Calculated properties

## Si2CGe (R3m), neutral Li interstitial, 32-atom cell, from the pure elements
DFT-LDA results
formation energy: 1.1 eV

## CuPt-ordered GaP<sub>0.5</sub>As<sub>0.5</sub>(11-20) (R3m), 3.9 Å thick
PBEsol+D3 results
surface formation energy: 0.8 J/m²

## Li<sub>3</sub>Mg<sub>2</sub> (P-1), neutral V<sub>Mg</sub> defect, 35-atom supercell, Li-rich conditions
DFT (PBEsol) results
remark: doubtful: it includes the strain energy of another functional's geometry
formation energy: 0.7 eV

## ordered InSe<sub>0.5</sub>S<sub>0.5</sub> (R3m), 2D form, 4 layers thick
HSE06@PBE results
remark: doubtful
ionization energy: 6.3 eV

## CoNiGeSi(010) (Pmc2<sub>1</sub>), 17.3 Å thick
r2SCAN meta-GGA results
DOS near E<sub>F</sub> (about ±0.2 eV): 0.319 states/eV per atom

## MgTiO<sub>3</sub> (P-1), neutral Mg<sub>i</sub> defect, 30 atoms per supercell, pure elements as reference
r2SCAN meta-GGA results
formation energy: 1.5 eV

## TlBiSeTe(11-20) (R3m), 4.4 Å thick
HSE06@PBE results
calculated smallest direct gap: 1.828 eV

## Sb2STe2 (R3m), sheet, 2 layers
PBE+D3(BJ) results
energy of cleavage: 0.5 J/m²